First-principles data

optB88-vdW//r2SCAN+rVV10 run on NH₂/NH-terminated amorphous Si₃N₄ (4.3 NH₂/nm², 4.3 NH/nm²), tetrakis(dimethylamido)hafnium adsorbed on a full inhibitor layer of benzoic acid (bound by PhCOOH + NH2* → C7H5O2* + NH3; 4.3 per nm²), A = 1.16 nm² per cell (remark: not checked against measurements; one patch of a glass that a learned potential made; the slab has a lower form) finished: molecular adsorption energy (negative if bound) = -1.00 eV
r2SCAN+rVV10 run on bare W(110), trimethylaluminium adsorbed on a full inhibitor layer of aniline (bound by aniline → C6H6N* + ½ H2; 2.7 per nm²), less one molecule per cell,, 1.48 nm² cell finished: nearest-neighbor distance from the molecule's Al to surface W = 2.75 Å, height of the precursor's Al relative to the undisturbed layer's topmost non-H atom = -0.2 Å, q_Bader of the adsorbed molecule = -0.06 e
optB88-vdW//r2SCAN+rVV10 run on clean (111) surface of iridium, reaction RuCp2 → Ru(C5H5)* + C5H5* (RuCp2 = bis(cyclopentadienyl)ruthenium), A = 1.02 nm² per cell (remark: r2SCAN+rVV10 missed its lab check on barriers; from a constrained structure, not a true saddle) finished: saddle-point energy relative to the isolated reactants = -0.47 eV
r2SCAN+rVV10 run on a-InGaZnO₄ with a surface OH coverage of 6.9 per nm², reaction O-H* + RuO4 → O-RuO3(OH)*, A = 1.16 nm² per cell (remark: this method missed its lab check on barriers; one patch of a glass that a learned potential made; the slab has a lower form) finished: ΔE‡ (from the adsorbed state) = 1.24 eV, saddle-point energy relative to the isolated reactants = 0.33 eV
rev-vdW-DF2//r2SCAN+rVV10 run on clean (0001) surface of cobalt, tricarbonyl(trimethylenemethane)ruthenium adsorbed on a full inhibitor layer of butanal (bound by butanal → C4H7O* + ½ H2; 6.1 per nm²), A = 1.47 nm² per cell (remark: not checked against measurements) finished: molecular adsorption energy (negative if bound) = -0.32 eV
transition-state theory on rev-vdW-DF2//r2SCAN+rVV10 run on Si(100)-(2×1), with one Cl on each dimer atom, bis(ethylbenzene)molybdenum adsorbed, 1.18 nm² cell, gas at 10 Pa (remark: not checked against measurements; a structure isn't fully relaxed; an electron probably moves on adsorption) finished: log10 of the equilibrium fractional coverage by the intact molecule at 250 °C, ignoring reactions = -5.1
transition-state theory on optB88-vdW//r2SCAN+rVV10 run on amorphous HfO2 with 6.7 OH per nm², reaction O-H* + ZrCl4 → O-ZrCl3* + HCl at a full inhibitor layer of butanethiol (bound by BuSH + OH* → C4H9S* + H2O; 3.3 per nm²), less one molecule per cell,, 1.19 nm² cell, gas at 10 Pa (remark: not checked against measurements; an unconfirmed saddle; one patch of a glass that a learned potential made; with estimated vibrations) finished: activation energy for reaction out of the adsorbed state from the Arrhenius equation at 250 °C = 0.91 eV, log k (base 10, k in s⁻¹) for the surface reaction from the adsorbed state at 250 °C = 4.4, common logarithm of the rate coefficient for the reverse process (per second) at 250 °C = 12.5, log10 γ (γ = reaction probability per collision) at 250 °C = 0.0
r2SCAN+rVV10 run on (0001) face of ruthenium with atomic oxygen adsorbed in one of every four hcp hollows (2×2 periodicity), reaction [C4H9S]* + HfCl4 → Cl* + [C4H9S]HfCl3 at a full inhibitor layer of butanethiol (bound by BuSH → C4H9S* + ½ H2; 5.7 per nm²), A = 1.76 nm² per cell (remark: not checked against measurements; from a constrained structure, not a true saddle; the top may be a constrained point on the way into the layer) finished: saddle-point energy relative to the isolated reactants = 1.82 eV
transition-state theory on optB88-vdW//r2SCAN+rVV10 run on clean (110) surface of molybdenum, reaction CH3O3S* + H2 → MeSO3H + H* at a full inhibitor layer of methanesulfonic acid (bound by MeSO3H → CH3SO3* + ½ H2; 5.9 per nm²), lateral cell area 1.54 nm², under 10 Pa of gas (remark: r2SCAN+rVV10 missed its lab check on layers' densities and losses; a higher saddle may lie on the way; an unconfirmed saddle; with estimated vibrations) finished: activation energy for reaction out of the adsorbed state from the Arrhenius equation at 250 °C = 1.08 eV, log k (base 10, k in s⁻¹) for the surface reaction from the adsorbed state at 250 °C = 4.0, common logarithm of the rate coefficient for the reverse process (per second) at 250 °C = 8.1, log10 γ (γ = reaction probability per collision) at 250 °C = -13.2
optB88-vdW//r2SCAN+rVV10 run on amorphous RuO₂ film on Ru(0001) bearing 3.8 OH/nm² (model of the native oxide on Ru), reaction [C4H10O3P]H* + Ru(EtCp)2 → [C4H10O3P]Ru(EtCp)* + EtCpH (Ru(EtCp)2 = bis(ethylcyclopentadienyl)ruthenium) at a full inhibitor layer of butylphosphonic acid (bound by BuPO3H2 + OH* → PC4H10O3* + H2O; 3.8 per nm²), A = 1.57 nm² per cell (remark: not checked against measurements; its electronic state is in doubt; one patch of a glass that a learned potential made) finished: E(separated products) − E(separated reactants) = 1.02 eV
transition-state theory on rev-vdW-DF2//r2SCAN+rVV10 run on Cu(100) with 0.5 ML Cl in fourfold hollows, c(2×2), Mo(CO)6 adsorbed, lateral cell area 1.01 nm², under 10 Pa of gas (remark: not checked against measurements) finished: log10 of the equilibrium fractional coverage by the intact molecule at 250 °C, ignoring reactions = -10.3
r2SCAN+rVV10 run on bare cubic-phase TaN(100) with a distortion, reaction RuCpEt(CO)2 → C9H9O2Ru* + H* (by C-H scission, with the H going to the surface's N; RuCpEt(CO)2 = dicarbonyl(cyclopentadienyl)(ethyl)ruthenium), A = 1.54 nm² per cell (remark: a structure isn't fully relaxed; the ideal slab's distortion is peculiar to this cell) finished: Bader charge of the reacting Ta atom at the transition state = 2.04 e, Bader charge of the reacting N atom at the transition state = -1.69 e, Bader charge of the reacting C atom at the transition state = -0.39 e, Bader charge of the reacting H atom at the transition state = 0.34 e